- rhombohedral Bi$_2$Te$_2$S(0001)/orthorhombic tantalum(V) nitride (001) heterointerface: r2SCAN+rVV10 with HSE06 band edges hole barrier from Bi$_2$Te$_2$S into Ta$_3$N$_5$ -0.259 eV, electron barrier from Ta$_3$N$_5$ into Bi$_2$Te$_2$S -2.26 eV
- Fm-3m Cs2TeBr6(100) on P63mc ZnO(11-20): r2SCAN+rVV10 with HSE06 band edges hole barrier from Cs$_2$TeBr$_6$ into ZnO 0.445 eV, electron barrier from ZnO into Cs$_2$TeBr$_6$ 0.361 eV
- hexagonal gallium nitride (11$\bar{2}$0)/orthorhombic calcium manganite (010) heterointerface: r2SCAN+rVV10 with HSE06 band edges hole barrier from GaN into CaMnO$_3$ 0.585 eV, electron barrier from CaMnO$_3$ into GaN 1.87 eV
- tetragonal Si$_3$Ge(112) [diamond structure (110)]/cubic germanium(110) heterointerface: r2SCAN+rVV10 with HSE06 band edges hole barrier from Si$_3$Ge into Ge -0.673 eV, electron barrier from Ge into Si$_3$Ge -0.519 eV